Computed values

We ran PBEsol against the same mixture on full-Heusler YPd2Sb (compare: mixture) and found that its PBEsol decomposition energy ΔE_decomp (compound minus competing-phase mixture) is 84 meV atom⁻¹.